Simulation summary

Calculations on NbPt2 (Fmmm) with PBEsol+DMFT yield a maximum long-time d-shell magnetic moment in the paramagnetic phase of 0.107 μB, a maximum instantaneous local moment of a d shell of 1.685 μB and a quasi-particle mass in units of the bare band mass of 1.075. With PBEsol+DMFT, we obtain for IrCo (R3m) (remark: not the ground state) a maximum long-time d-shell magnetic moment in the paramagnetic phase of 0.762 μB and a maximum instantaneous local moment of a d shell of 1.625 μB. With PBEsol+DMFT, we obtain for D022 VPt3 a maximum long-time d-shell magnetic moment in the paramagnetic phase of 0.652 μB and a maximum instantaneous local moment of a d shell of 1.970 μB. With PBEsol+DMFT, we obtain for Fe3Al4 (C2/m) a maximum long-time d-shell magnetic moment in the paramagnetic phase of 1.462 μB and a maximum instantaneous local moment of a d shell of 2.102 μB. Calculations on CoNiTe4 (C2/m) with PBEsol+DMFT yield a maximum long-time d-shell magnetic moment in the paramagnetic phase of 0.068 μB, a maximum instantaneous local moment of a d shell of 1.314 μB and a quasi-particle mass in units of the bare band mass of 1.129. With PBEsol+DMFT, we obtain for the neutral Co vacancy (site 3 of 3) in TaNbCo4 (P-6m2) (36-atom simulation cell) a maximum long-time d-shell magnetic moment in the paramagnetic phase of 0.442 μB and a maximum instantaneous local moment of a d shell of 1.763 μB. Calculations on a Cr atom occupying a Fe lattice site in iron digermanide (FeGe2) (I4/mcm) (1 of 8 replaced) with PBEsol+DMFT yield a maximum long-time d-shell magnetic moment in the paramagnetic phase of 0.899 μB and a maximum instantaneous local moment of a d shell of 1.969 μB. With PBEsol+DMFT, we obtain for MnFe3Co3 (Fmm2) a maximum long-time d-shell magnetic moment in the paramagnetic phase of 1.983 μB and a maximum instantaneous local moment of a d shell of 2.621 μB. With PBEsol+DMFT, we obtain for CsCl-type CoSi (Pm-3m) a maximum long-time d-shell magnetic moment in the paramagnetic phase of 0.263 μB and a maximum instantaneous local moment of a d shell of 1.314 μB. With PBEsol+DMFT, we obtain for a substitutional Ir impurity in hcp nickel (4.17% Ir-doped) a maximum long-time d-shell magnetic moment in the paramagnetic phase of 0.367 μB and a maximum instantaneous local moment of a d shell of 1.046 μB. Calculations on a neutral S vacancy in V4C2PS (P-6m2) (32-atom cell) with PBEsol+DMFT yield a maximum long-time d-shell magnetic moment in the paramagnetic phase of 0.210 μB and a maximum instantaneous local moment of a d shell of 1.810 μB. Calculations on a Cl atom occupying a S lattice site (next to 3 Nb) in NbPtS4 (P-3m1) (1 of 16 replaced) with PBEsol+DMFT yield a maximum long-time d-shell magnetic moment in the paramagnetic phase of 0.321 μB and a maximum instantaneous local moment of a d shell of 1.684 μB. Calculations on Ti3MnPd4 (P4/mmm) with PBEsol+DMFT yield a maximum long-time d-shell magnetic moment in the paramagnetic phase of 0.291 μB, a maximum instantaneous local moment of a d shell of 1.887 μB and a quasi-particle mass in units of the bare band mass of 1.184. With PBEsol+DMFT, we obtain for PtNi2Ga (I-4m2) a maximum long-time d-shell magnetic moment in the paramagnetic phase of 0.300 μB, a maximum instantaneous local moment of a d shell of 1.027 μB and a quasi-particle mass in units of the bare band mass of 1.797. Calculations on Ti2Sn (I4/mmm) with PBEsol+DMFT yield a maximum long-time d-shell magnetic moment in the paramagnetic phase of 0.167 μB, a maximum instantaneous local moment of a d shell of 1.683 μB and a quasi-particle mass in units of the bare band mass of 1.226. Calculations on a Cr atom occupying a Si lattice site (site 3 of 3) in moissanite-6H (carborundum) (1 of 24 replaced) with PBEsol+DMFT yield a maximum long-time d-shell magnetic moment in the paramagnetic phase of 2.122 μB and a maximum instantaneous local moment of a d shell of 2.565 μB. With PBEsol+DMFT, we obtain for TiSbP3 (Pm) a maximum long-time d-shell magnetic moment in the paramagnetic phase of 0.202 μB, a maximum instantaneous local moment of a d shell of 1.617 μB and a quasi-particle mass in units of the bare band mass of 1.143. With PBEsol+DMFT, we obtain for the (11-20) face of MgTiN2 (R-3m) (film thickness 4.5 Å) a maximum long-time d-shell magnetic moment in the paramagnetic phase of 0.040 μB and a maximum instantaneous local moment of a d shell of 1.366 μB. Calculations on Co4ZnGa3 (P4/mmm) with PBEsol+DMFT yield a maximum long-time d-shell magnetic moment in the paramagnetic phase of 0.145 μB, a maximum instantaneous local moment of a d shell of 1.359 μB and a quasi-particle mass in units of the bare band mass of 1.480. Calculations on MgPt6Pd (Fm-3m) with PBEsol+DMFT yield a maximum long-time d-shell magnetic moment in the paramagnetic phase of 0.033 μB and a maximum instantaneous local moment of a d shell of 0.761 μB. Calculations on a neutral Sr vacancy in Sr2ScRuO6 (R-3) (30-atom cell) with PBEsol+DMFT (remark: not the ground state) yield a maximum long-time d-shell magnetic moment in the paramagnetic phase of 2.213 μB and a maximum instantaneous local moment of a d shell of 2.567 μB. Calculations on the (001) face of vanadium(II) oxide (VO) (P4/nmm) (film thickness 8.9 Å) with PBEsol+DMFT yield a maximum long-time d-shell magnetic moment in the paramagnetic phase of 1.167 μB, a maximum instantaneous local moment of a d shell of 2.109 μB and a quasi-particle mass in units of the bare band mass of 2.255. With PBEsol+DMFT, we obtain for lanthanum titanium trioxide (LaTiO3) (C2/m) a maximum long-time d-shell magnetic moment in the paramagnetic phase of 0.143 μB, a maximum instantaneous local moment of a d shell of 1.286 μB and a quasi-particle mass in units of the bare band mass of 1.284. Calculations on a slab model of the (001) surface of RuFeIr3 (approximately 10 Å thick, indexed in the ordered unit cell, with Pt on the outermost Ir sites) with PBEsol+DMFT yield a maximum long-time d-shell magnetic moment in the paramagnetic phase of 1.194 μB, a maximum instantaneous local moment of a d shell of 2.165 μB and a quasi-particle mass in units of the bare band mass of 1.632.